{"compound": "Ru(0001), with a quarter layer of O in hcp hollows (2×2)", "system": "surface Ru atom (bonded to 9 Ru, and to O of the adsorbate; 1.2 Å below the adsorbate-free surface's top heavy atom) beside intact adsorbed SOCl2, coverage 0.99 per nm²", "method": "r2SCAN ΔSCF on r2SCAN+rVV10 geometries", "remark": "at best metastable, as a reacted form is lower", "Ru 3d5/2 core-level binding energy relative to E_F (calibrated against one experimental peak) [eV]": 279.67, "Ru 3d5/2 binding energy shift relative to the substrate peak [eV]": -0.32, "Ru 3d5/2 CLS in the initial-state approximation, relative to the substrate peak [eV]": -0.27, "ΔBE_final(Ru 3d5/2) vs. substrate peak [eV]": -0.05}